surface-hydroxylated m-HfO2(001) (7.6 OH_br/nm²), surface Hf atom (bonded to 6 O, and to O of the adsorbate; 1.1 Å below the adsorbate-free surface's top heavy atom) beside intact adsorbed HCOOH, coverage = 0.95/nm2
functional: r²SCAN ΔSCF on r²SCAN+rVV10 geometries
remark: its lab check passed, but had no case like this; its calibration, in a metal, may not carry over; at best metastable, as a reacted form is lower; less sure for a transition metal in a compound
Hf 4f7/2 BE (vs. E_vac of the adsorbate-free surface, one-point calibration to experiment): 21.49 eV